Simulation summary

Ta3Ru3Pd2 intermetallic in Pmmm, -0.75% biaxial strain in the (100) plane by PBEsol -> theoretical band-gap energy 0.00 eV
VPd3 intermetallic in Pm-3m, +1% biaxial strain in the (001) plane by PBEsol+DMFT -> largest local d moment surviving at long times in the paramagnet 1.737 Bohr magnetons, max. instantaneous d moment 2.440 Bohr magnetons, quasiparticle mass renormalisation 2.633
SrIn intermetallic in R-3m, started as CuPt type by MS1 -> ΔHf -0.22 eV per atom
ScNbN2 (scandium niobium nitride) in P-6m2 by BLYP (remark: doubtful: it includes the strain energy of another functional's geometry) -> ΔE relative to the P63/mmc configuration 162.6 meV atom⁻¹
Pd9Ni2Au intermetallic in P4/mmm, at 9 GPa by PET-OMat-S (machine-learned potential) -> mean atomic volume 14.1 Å3/atom
In2TeS in Ima2, +1.2% biaxial strain in the (001) plane by PBEsol -> strain energy Es 1.298 meV atom⁻¹, average in-plane normal stress (+ tensile, − compressive) 0.617 GPa
K2SrCd2Te4 in C2/m, -1.6% biaxial strain in the (010) plane by r2SCAN -> mean atomic volume 35.9 Å3/atom
Al4InP2Sb3 in Imm2, +0.75% uniaxial strain along [001] by revPBE0 -> theoretical minimum direct band gap 2.178 eV